Within r2SCAN meta-GGA, triclinic Gd4LuSc3O12 (P-1, #2) (remark: the magnetic order is undecided) is found to have a net magnetic moment of 0.00 μB per atom.
Within r2SCAN meta-GGA, tetragonal MnBe2P2 (P42/nmc, #137) is found to have a net magnetic moment of 0.00 μB per atom.